| compound | symmetry | system | theory | remark | total magnetic moment per atom [μB/atom] |
|---|---|---|---|---|---|
| rhombohedral Ca2Rh3Li intermetallic | R-3m, #166 | - | PBEsol | - | 0.12 |
| tetragonal Fe4Ga3 intermetallic | I4/mmm, #139 | - | r2SCAN | - | 1.41 |
| perovskite YRuO3 | - | - | MS-PBEl | - | 0.20 |
| rhombohedral niobium manganese silicide (Nb2Mn3Si) | R-3m, #166 | - | r2SCAN+rVV10 | - | 0.67 |
| Sr2Fe3O5 | Cmmm | on the lattice of Sr2Cu3O5 | BEEF-vdW | - | 1.02 |
| cubic MnGa4 intermetallic | Im-3m, #229 | +2% equibiaxial strain in (001), other strain components zero | r2SCAN | - | 0.00 |
| orthorhombic praseodymium nickel boride (PrNiB2) | Amm2, #38 | lattice fixed to that of PrNiC2 | r2SCAN | - | 0.55 |
| monoclinic V2Se2BrCl | Pm, #6 | - | rVV10 | - | 0.67 |
| rhombohedral potassium rhodium fluoride (KRhF6) | R-3, #148 | at 15 GPa | HSE06 | - | 0.25 |
| orthorhombic MnPtNi4 intermetallic | Cmmm, #65 | - | HSE06 | - | 1.33 |
| CrCu3As2 | P-4m2 | - | r2SCAN | - | 0.41 |
| rhombohedral manganese silver fluoride (MnAgF6) | R-3, #148 | - | LDA | - | 0.25 |
| orthorhombic CuSiO3 | Pmma, #51 | ε = +3% along [010], all other strain components zero | r2SCAN+rVV10 | not the ground state | 0.20 |
| rhombohedral sodium molybdenum bromide (Na2MoBr6) | R-3, #148 | ε = -4.5% along [11-20], all other strain components zero | r2SCAN | - | 0.22 |
| trigonal cadmium mercury manganese telluride (CdHgMn2Te4) | P3m1, #156 | - | SCAN | not the ground state | 1.25 |
| monoclinic barium strontium nickel oxide (BaSr2NiO4) | C2/c, #15 | at 2.5 GPa | PBEsol | - | 0.25 |
| monoclinic iron aluminum oxide (FeAlO4) | P21/c, #14 | - | PBEsol+SOC | not the ground state | 0.50 |
| cubic barium iridium zinc oxide (Ba2IrZnO6) | Fm-3m, #225 | +2% equibiaxial strain in (001), other strain components zero | HSE06 | not the ground state | 0.30 |
| tetragonal Co3Al intermetallic | I4/mmm, #139 | - | PBEsol | - | 1.00 |
| L10 MnPd | - | +1% (001) biaxial strain | LAK | - | 0.00 |
| tetragonal lanthanum manganese oxide (La2MnO4) | I4/mmm, #139 | - | HSE12 | - | 0.00 |
| alpha-Sr2VO4 | I4/mmm, #139 | - | LDA | - | 0.12 |
| tetragonal NdInOSe2 | P4/nmm, #129 | at 4.5 GPa | r2SCAN | - | 0.59 |
| monoclinic manganese tin sulfide (MnSnS4) | P2/m, #10 | [010]–[001] shear strain: +3% | r2SCAN+rVV10 | - | 0.50 |